When the surface reaction SiF3CH3_ads → SiF2CH3_ads + F_ads on single-crystal Ru(0001) is calculated with rev-vdW-DF2 (remark: DFT didn't follow the whole path), the length of the breaking Si-F bond in the transition state is 2.22 angstrom, the modulus of the imaginary harmonic frequency of the transition structure on a rigid slab is 124 cm-1, the Bader charge on the adsorbate in the transition state (net) is -0.64 e and the zero-point energy contribution to the forward activation barrier is -0.05 eV. When the surface reaction SiH2F2_ads → SiH2F_ads + F_ads on single-crystal W(110) is calculated with rev-vdW-DF2 (remark: it probably has a faster way to split), the length of the breaking Si-F bond in the transition state is 2.29 angstrom, the modulus of the imaginary harmonic frequency of the transition structure on a rigid slab is 207 cm-1, the Bader charge on the adsorbate in the transition state (net) is -1.04 e and the zero-point energy contribution to the forward activation barrier is -0.04 eV. We ran rev-vdW-DF2 on SiF2CH3* dissociation to SiFCH3* + F* on the NiSi(111) surface exposing both Ni and Si and found that its length of the breaking Si-F bond in the transition state is 2.12 angstrom, its modulus of the imaginary harmonic frequency of the transition structure on a rigid slab is 106 cm-1, its Bader charge on the adsorbate in the transition state (net) is -0.41 e and its zero-point energy contribution to the forward activation barrier is -0.04 eV. When the reaction SiHF3* → SiHF2* + F* on Ru/Si-terminated CsCl-type RuSi(110) is calculated with rev-vdW-DF2 (remark: the barrier may be too low, as DFT didn't follow the whole path; it probably has a faster way to split; DFT didn't follow the whole path), the length of the breaking Si-F bond in the transition state is 2.12 angstrom, the modulus of the imaginary harmonic frequency of the transition structure on a rigid slab is 95 cm-1, the Bader charge on the adsorbate in the transition state (net) is -0.54 e and the zero-point energy contribution to the forward activation barrier is -0.05 eV. We ran rev-vdW-DF2 on the reaction SiF4* → SiF3* + F* on Mo(111) (remark: DFT didn't follow the whole path) and found that its length of the breaking Si-F bond in the transition state is 1.61 angstrom, its modulus of the imaginary harmonic frequency of the transition structure on a rigid slab is 91 cm-1, its Bader charge on the adsorbate in the transition state (net) is -0.29 e and its zero-point energy contribution to the forward activation barrier is -0.03 eV. When the reaction SiF2N(CH3)2* → SiFN(CH3)2* + F* on Si-terminated C49-TiSi2(021) (axes a < c < b) is calculated with rev-vdW-DF2, the length of the breaking Si-F bond in the transition state is 2.20 angstrom, the modulus of the imaginary harmonic frequency of the transition structure on a rigid slab is 184 cm-1, the Bader charge on the adsorbate in the transition state (net) is -0.99 e and the zero-point energy contribution to the forward activation barrier is -0.04 eV. When F atom transfer from adsorbed SiF2N(CH3)2 to the Si-terminated NbSi2(10-12) surface, leaving SiFN(CH3)2* is calculated with rev-vdW-DF2, the length of the breaking Si-F bond in the transition state is 2.10 angstrom, the modulus of the imaginary harmonic frequency of the transition structure on a rigid slab is 189 cm-1, the Bader charge on the adsorbate in the transition state (net) is -0.91 e and the zero-point energy contribution to the forward activation barrier is -0.04 eV. When the reaction SiF2* → SiF* + F* on Si-terminated hexagonal MoSi2(10-11) is calculated with rev-vdW-DF2, the length of the breaking Si-F bond in the transition state is 1.75 angstrom, the modulus of the imaginary harmonic frequency of the transition structure on a rigid slab is 49 cm-1, the Bader charge on the adsorbate in the transition state (net) is -0.38 e and the zero-point energy contribution to the forward activation barrier is -0.02 eV.